{"compound": "Ag2CuNi", "space_group": "Cmm2, no. 35", "system": "2 + 2 superlattice", "method": "EV93", "electronic density of states near the Fermi level (within about 0.4 eV) [states/eV per atom]": 0.648}
{"compound": "MgCdTe2", "space_group": "Pmmm", "system": "3 + 3 superlattice", "method": "hybrid DFT (HSE06)", "theoretical bandgap energy [eV]": 0.00}
{"compound": "TiCrMo2C2N2", "space_group": "P3m1, no. 156", "system": "1 + 1 superlattice", "method": "DFT-PBEsol", "electronic density of states near the Fermi level (within about 0.4 eV) [states/eV per atom]": 0.444, "DOS spin polarization near E_F [%]": -3.07, "largest on-site spin moment [μ_B]": 0.332}
{"compound": "ErPdAsP", "space_group": "P4/nmm", "method": "DFT-PBEsol", "V/N [Å3/atom]": 17.9}
{"compound": "Hf2GaB", "space_group": "R3m, no. 160", "method": "hybrid DFT (HSE06)", "V/N [Å3/atom]": 17.7}
{"compound": "BeCd2SSe2", "space_group": "Imm2", "method": "hybrid DFT (HSE06)", "electron effective mass [m_e]": 0.17}
{"compound": "AlTe", "space_group": "Fm-3m", "method": "SevenNet-0 (machine-learned potential)", "formation energy [eV per atom]": -0.16}
{"compound": "KSbSTe", "space_group": "P21/m", "method": "MACE-MPA-0 (machine-learned potential)", "Debye temperature from elastic wave velocities [K]": 173.2}
{"compound": "UAsSe", "space_group": "P4/nmm, no. 129", "method": "hybrid DFT (HSE06)", "theoretical bandgap energy [eV]": 0.00, "measured": "band gap = 0 eV (PbFCl type, metallic, no gap)"}
{"compound": "HfMn2As2", "space_group": "I4/mmm, no. 139", "method": "DFT-PBEsol", "formation energy [eV per atom]": -0.35}
{"compound": "AgCuAuInBi2", "space_group": "Pmm2", "system": "1 + 1 superlattice", "method": "DFT (r2SCAN)", "mass per unit volume [g/cc]": 10.47, "average nearest-neighbour interatomic distance [Å]": 2.805, "unit cell dimension a [Å]": 4.613, "unit cell dimension b [Å]": 4.636, "cell length c [Å]": 6.686, "mean interatomic distance between gold and its 8 nearest neighbouring atoms [Å]": 2.909}
{"compound": "In2Cu5Ir5", "space_group": "P2/m, no. 10", "system": "1 + 1 superlattice", "method": "MACE-MPA-0 (machine-learned potential)", "G_VRH [GPa]": 45.74, "Hill-averaged Young's modulus [GPa]": 125.5, "ν (Hill average)": 0.372, "longitudinal sound velocity v_l (polycrystalline) [km/s]": 3.973, "polycrystalline transverse sound velocity [km/s]": 1.796, "Debye temperature from elastic wave velocities [K]": 246.0}
{"compound": "PdRu", "space_group": "P-6m2, no. 187", "system": "1 + 1 superlattice", "method": "DFT (LDA)", "electronic density of states near the Fermi level (within about 0.4 eV) [states/eV per atom]": 1.415}
{"compound": "PtInSi", "space_group": "P4/nmm, no. 129", "method": "r²SCAN-L", "electronic density of states near the Fermi level (within about 0.4 eV) [states/eV per atom]": 0.336}
{"compound": "SrCaIr2O6", "space_group": "C2/m, no. 12", "system": "2 + 2 superlattice", "method": "OFR2", "remark": "doubtful: it includes the strain energy of another functional's geometry", "formation energy [eV per atom]": -1.77}
{"compound": "Zr2NbVC2N2", "space_group": "P2/m, no. 10", "system": "2 + 2 superlattice", "method": "r²SCAN-L", "electronic density of states near the Fermi level (within about 0.4 eV) [states/eV per atom]": 0.430}
{"compound": "Pt2Pd2Fe3Co3", "space_group": "Pmn21, no. 31", "system": "2 + 2 superlattice", "method": "EAM (force field)", "bulk modulus K [GPa]": 189}
{"compound": "MnVRh2", "space_group": "P4/mmm", "system": "1 + 1 superlattice", "method": "DFT-PBEsol", "remark": "not the ground state", "bulk modulus K [GPa]": 180}
{"compound": "MnS2", "space_group": "P-3m1", "method": "PBEsol+DMFT", "long-time d-shell moment in the paramagnet (maximum over sites) [μ_B]": 2.908, "max. instantaneous d moment [μ_B]": 3.181}
{"compound": "Mo2BC2", "space_group": "Imm2, no. 44", "method": "DFT-PBEsol", "V/N [Å3/atom]": 9.1}
{"compound": "KNaTe", "space_group": "P4/nmm", "method": "DFT-PBEsol", "remark": "doubtful", "hole effective mass m_h* harmonically averaged over directions [m_e]": 0.668}
{"compound": "CdSiAsP", "space_group": "P-4", "system": "2 + 2 superlattice", "method": "DFT-PBEsol", "V/N [Å3/atom]": 22.3}
{"compound": "CuBSeS", "space_group": "I212121", "system": "1 + 1 superlattice", "method": "hybrid DFT (HSE06)", "mass per unit volume [g/cc]": 4.968, "average nearest-neighbour interatomic distance [Å]": 2.068, "unit cell dimension a [Å]": 5.072, "unit cell dimension b [Å]": 5.283, "cell length c [Å]": 9.249, "mean interatomic distance between selenium and its 2 nearest neighbouring atoms [Å]": 2.076}
{"compound": "AgAu6In", "space_group": "P-6m2, no. 187", "method": "DFT (r2SCAN)", "remark": "doubtful: the k-mesh, or the interpolation on it, may be too coarse", "electronic density of states near the Fermi level (within about 0.4 eV) [states/eV per atom]": 0.255}